Calculated properties

* H_i near the a-HfO2/a-Al2O3 interface, distance to interface 2 = 1.9 Å, in a-Al2O3, CN(O) = 1 at q = +1, CN(Hf) = 2 at q = -1: HSE06 hybrid DFT (remark: one site in one model; a metastable level; the H stays a proton, with its electrons on the stack's own atoms; this method missed its lab check; includes rebonding) ε_vert(0→+1) − E_VBM(a-HfO2) 3.10 eV, Franck-Condon shift in the final state of the 0 → +1 charge transition 1.36 eV, total mass-weighted displacement, +1/0 7.5 amu^½ Å